Calculated properties

We ran DFT-r2SCAN on In3SbTe2 (Immm) (under 0.5 GPa pressure) and found that its cell volume per atom is 29.1 Å³/atom.

When HfS (P6_3/mmc) is calculated with DFT-PBEsol, the cell volume per atom is 16.5 Å³/atom.